At the PET-OMat-S (machine-learned potential) level, zinc-blende boron monophosphide (+3% [111] uniaxial strain) shows a lowest zone-centre optic mode frequency (negative when imaginary) of 760.7 cm⁻¹.
At the r2SCAN meta-GGA level, ZnCd$_4$S$_3$Se$_2$ (space group R3m, No. 160) shows a reciprocal of the direction-averaged inverse hole effective mass of 0.366 m_e.
At the DFT (PBE) level, rutile-type magnesium dihydride (external pressure of 16 GPa) shows a reciprocal of the direction-averaged inverse hole effective mass of 0.915 m_e.
At the r2SCAN meta-GGA level, K2TeOF4 (space group Cmcm) (at 3 GPa) shows a distance from Te to its farthest first-shell neighbor of 1.789 Å and a relative volume change of -8.966 %.
At the PET-OMat-S (machine-learned potential) level, ScTlCaN$_2$ (space group R3m, No. 160) shows a lowest zone-centre optic mode frequency (negative when imaginary) of 92.06 cm⁻¹.
At the GFN1-xTB (tight binding) level, Ti$_3$CN$_2$ (space group Immm, No. 71) (ε$_{biax}$ = +2.4% in the (010) plane, all other strains zero) shows an energy relative to the unstrained structure of 18.51 meV atom⁻¹ and an average in-plane normal stress (+ tensile, − compressive) of 11.82 GPa.
At the DFT (PBEsol) level, Hf2ZrGeO8 (space group P2) (on the lattice of Hf2TiGeO8) (remark: doubtful) shows a reciprocal of the direction-averaged inverse hole effective mass of 3.513 m_e.
According to PW91, ZnCdO$_2$ (space group Pmc2$_1$, No. 26) (+1.5% [100] uniaxial strain) has an average volume per atom of 14 A^3/atom.
At the DFT (PBEsol) level, CdZnSnO4 (space group Pmma) (+3% uniaxial strain along [001]) (remark: doubtful) shows a reciprocal of the direction-averaged inverse hole effective mass of 2.801 m_e.
According to rVV10, CoSiH$_3$ (space group Cmcm, No. 63) (external pressure of 4 GPa) has a crystal density of 3.930 g cm⁻³, an average nearest-neighbor distance ⟨d$_{NN}$⟩ of 1.402 Å and an average Si-site bond length (3 nearest neighbors) of 2.345 Å.
At the DFT (PBE) level, CdZn2S3 (space group P3m1) (-3% uniaxial strain along [11-20]) shows a unit cell dimension a of 3.955 Å, a unit cell dimension c of 19.68 Å, a crystal density of 4.320 g cm⁻³, an average nearest-neighbor distance ⟨d$_{NN}$⟩ of 2.377 Å, a min. Cd–1NN distance of 2.501 Å and a distance from Cd to its farthest first-shell neighbor of 2.548 Å.
According to DFT (PBE), SnNbSr$_2$O$_6$ (space group C2/m, No. 12) has a mean density of states in a window of roughly ±0.2 eV centred on E$_F$ of 0.187 states/eV per atom.
According to DFT (PBEsol), InPb$_2$SbO$_6$ (space group P4/mmm, No. 123) has a crystal density of 9.003 g cm⁻³, an average nearest-neighbor distance ⟨d$_{NN}$⟩ of 2.155 Å, a unit cell dimension a of 4.089 Å, a unit cell dimension c of 8.241 Å and an average In-site bond length (6 nearest neighbors) of 2.093 Å.
At the SevenNet-l3i5 (machine-learned potential) level, calcium ruthenium trioxide (CaRuO$_3$) (space group I4/mcm, No. 140) shows a maximum zone-centre vibrational frequency of the computational cell of 582.0 cm⁻¹.
According to PET-OMat-S (machine-learned potential), NiPtFeMn (space group Pmm2, No. 25) (biaxially strained by +2% in the (010) plane) has an energy relative to the unstrained structure of 4.410 meV atom⁻¹ and an average in-plane normal stress (+ tensile, − compressive) of 2.713 GPa.
According to PET-OMat-S (machine-learned potential), SnCoAg$_2$ (space group P4/nmm, No. 129) has an average volume per atom of 17 A^3/atom.